Formula	Space group	Case	Theory	Remark	Result	lab value
PbMgO2	No. 38	-	MACE-MPA-0+D3(BJ) (machine-learned potential)	-	lowest optical-branch frequency at the BZ center (negative for an imaginary mode) 61.55 cm-1	-
MoWS2Se2	-	freestanding sheet	PBEsol+SOC	-	IP 5.3 eV	-
W3GeSi5	Fmm2	-2% uniaxial strain along [001]	WC	-	strain energy per atom 8.407 meV per atom; tension-positive uniaxial stress -10.39 GPa	-
ScRuFe2O6	R3	-	DFT (PBEsol)	-	total magnetic moment per atom 0.1 Bohr magnetons per atom	-
wurtzite GaP	No. 186	biaxially strained by +0.75% in the (0001) plane	r2SCAN meta-GGA	-	lowest optical-branch frequency at the BZ center (negative for an imaginary mode) 81.95 cm-1; ε∞ (isotropic average) 9.240; n∞ (orientational average) 3.040	unstrained GaP (F-43m): electronic permittivity 9.11 (300 K), refractive index 3.31
SrLaAlO4	I4mm	-	DFT (PBEsol)	-	V/N 13 Å3/atom	-
Bi2Te3	-	freestanding sheet	DFT-LDA	-	electron affinity (EA) 4.5 eV	-
Nb4Zn3Al6Si3	Pmm2	-1% biaxial strain in the (010) plane	MACE-MPA-0 (machine-learned potential)	-	strain energy per atom 2.257 meV per atom; average in-plane normal stress (+ tensile, − compressive) -2.445 GPa	-
AuCl	No. 138	-	PBE+D3(BJ)	-	total (electronic + ionic) dielectric constant 6	-
V2TiN3	No. 139	-	WC	doubtful: it includes the strain energy of another functional's geometry	formation enthalpy -1.4 eV atom⁻¹	-
Bi2SnSb2Te7	No. 164	1.5 GPa	HSE06@PBE	doubtful: the step to a band edge, which was taken from another method's bands, may not hold here	computed energy band gap 0.2 eV	-
Li3FeN2	Ibam	+3.6% shear strain between [001] and [100]	DFT (PBE)	-	total magnetic moment per atom 0.2 Bohr magnetons per atom	-
Pb2Na3	No. 12	-	rVV10	doubtful	near-Fermi-level density of states (DOS, window half-width ≈ 0.2 eV) 0.315 states/eV per atom	-
MoHfSi2	No. 25	-	SCAN	-	formation enthalpy -0.3 eV atom⁻¹	-
CoRu5Mo2	No. 38	biaxially strained by +1% in the (010) plane	MACE-MPA-0 (machine-learned potential)	-	strain energy per atom 4.801 meV per atom; average in-plane normal stress (+ tensile, − compressive) 5.412 GPa	-
ZnSiN2	No. 160	biaxially strained by -3% in the (10-10) plane	vdW-DF-cx	-	computed energy band gap 0.7 eV	-